Compound  System  Functional  Effective coordination number of indium  Average bond length of In [Å]  Effective coordination number of hafnium  Average bond length of Hf [Å]  Effective coordination number of oxygen  Average bond length of O [Å]
O-deficient, In-doped monoclinic HfO2 (P21/c), 6.25% of cation sites holding In and 1.56% of O sites empty for charge neutrality  epitaxial constraint: polar phase (001), biaxial strain -2%, orientation of lowest energy for this phase, 1 SQS, Hf30In2O63  r2SCAN+rVV10  5.9  2.146  6.6  2.106  3.4  2.108